the CaYCuSe2S(011) surface (Cmcm, no. 63) (outermost layer Cu, subsurface Se, from the bulk band edges) was studied in r2SCAN meta-GGA, where its ionization potential (IP) equals 5.63 eV.